Computed values

At the scalar-relativistic MP2 level, a pair of neutral Y and Os atoms in vacuum (lowest electronic state found, head-on collision, by centre-of-mass energy) (remark: not checked against measurements; lacks spin-orbit coupling, which matters here) shows a distance of closest approach (at 30 eV) of 1.378 Å and a distance of closest approach (at 100 eV) of 1.160 Å.
According to scalar-relativistic MP2, a pair of neutral Be and Y atoms in vacuum (lowest electronic state found, head-on collision, by centre-of-mass energy) (remark: not checked against measurements; less sure, as one determinant describes the pair poorly) has a distance of closest approach (at 3 eV) of 1.773 Å and a distance of closest approach (at 10 eV) of 1.358 Å.
According to scalar-relativistic Hartree-Fock, an isolated pair of neutral I and Au atoms (lowest electronic state found, head-on collision, by centre-of-mass energy) (remark: not checked against measurements) has a distance of closest approach (at 1 eV) of 2.087 Å, a distance of closest approach (at 3 eV) of 1.981 Å, a distance of closest approach (at 10 eV) of 1.787 Å, a distance of closest approach (at 30 eV) of 1.558 Å, a distance of closest approach (at 100 eV) of 1.284 Å and a distance of closest approach (at 300 eV) of 1.038 Å.
According to scalar-relativistic LDA, a pair of neutral H and Hf atoms in vacuum (lowest electronic state found, head-on collision, by centre-of-mass energy) (remark: not checked against measurements) has a distance of closest approach (at 300 eV) of 0.3648 Å, a distance of closest approach (at 1000 eV) of 0.2211 Å and a distance of closest approach (at 3000 eV) of 0.1273 Å.
According to scalar-relativistic LDA, an isolated pair of neutral Mn and Sr atoms (lowest electronic state found, head-on collision, by centre-of-mass energy) (remark: not checked against measurements) has a distance of closest approach (at 1000 eV) of 0.577 Å and a distance of closest approach (at 3000 eV) of 0.3989 Å.
At the scalar-relativistic LDA level, a pair of neutral Cl and Au atoms in vacuum (lowest electronic state found, head-on collision, by centre-of-mass energy) (remark: not checked against measurements) shows a distance of closest approach (at 1000 eV) of 0.608 Å and a distance of closest approach (at 3000 eV) of 0.4275 Å.
At the scalar-relativistic MP2 level, a pair of neutral He and Rh atoms in vacuum (lowest electronic state found, head-on collision, by centre-of-mass energy) (remark: not checked against measurements) shows a distance of closest approach (at 1 eV) of 1.428 Å, a distance of closest approach (at 10 eV) of 1.060 Å, a distance of closest approach (at 30 eV) of 0.850 Å, a distance of closest approach (at 100 eV) of 0.621 Å, a distance of closest approach (at 300 eV) of 0.4401 Å and a distance of closest approach (at 1000 eV) of 0.270 Å.
At the scalar-relativistic Hartree-Fock level, a pair of neutral As and Cs atoms in vacuum (lowest electronic state found, head-on collision, by centre-of-mass energy) (remark: not checked against measurements) shows a distance of closest approach (at 1000 eV) of 0.677 Å and a distance of closest approach (at 3000 eV) of 0.4756 Å.
According to scalar-relativistic ωB97M-V, a pair of neutral K and La atoms in vacuum (lowest electronic state found, head-on collision, by centre-of-mass energy) (remark: not checked against measurements) has a distance of closest approach (at 1 eV) of 2.461 Å, a distance of closest approach (at 3 eV) of 2.189 Å, a distance of closest approach (at 10 eV) of 1.853 Å, a distance of closest approach (at 30 eV) of 1.511 Å, a distance of closest approach (at 100 eV) of 1.157 Å and a distance of closest approach (at 300 eV) of 0.868 Å.
At the scalar-relativistic LDA level, a pair of neutral O and Bi atoms in vacuum (lowest electronic state found, head-on collision, by centre-of-mass energy) (remark: not checked against measurements) shows a distance of closest approach (at 300 eV) of 0.727 Å, a distance of closest approach (at 1000 eV) of 0.509 Å and a distance of closest approach (at 3000 eV) of 0.3426 Å.
At the scalar-relativistic CCSD(T) level, a single gas-phase pair of neutral Y atoms (lowest electronic state found, head-on collision, by centre-of-mass energy) (remark: not checked against measurements) shows a distance of closest approach (at 1 eV) of 2.153 Å, a distance of closest approach (at 3 eV) of 1.993 Å, a distance of closest approach (at 10 eV) of 1.754 Å, a distance of closest approach (at 30 eV) of 1.485 Å, a distance of closest approach (at 100 eV) of 1.181 Å and a distance of closest approach (at 300 eV) of 0.912 Å.
According to scalar-relativistic CCSD(T), a pair of neutral Ar and Zr atoms in vacuum (lowest electronic state found, head-on collision, by centre-of-mass energy) (remark: not checked against measurements) has a distance of closest approach (at 1 eV) of 2.336 Å, a distance of closest approach (at 3 eV) of 2.024 Å, a distance of closest approach (at 10 eV) of 1.704 Å, a distance of closest approach (at 30 eV) of 1.397 Å, a distance of closest approach (at 100 eV) of 1.075 Å and a distance of closest approach (at 300 eV) of 0.810 Å.